Calculated properties

- bare Cu(111), C atom (bonded to 2 C and Co, and to Cu of the surface) of intact adsorbed dicobalt hexacarbonyl tert-butylacetylene, coverage 0.67 per nm²: PBEsol ΔSCF on r2SCAN+rVV10 geometries (remark: its lab check passed, but had no case like this; partly dissociated, with a bond stretched by over 18%) core-level C 1s binding energy (from the Fermi level, calibrated to one measured line) 283.54 eV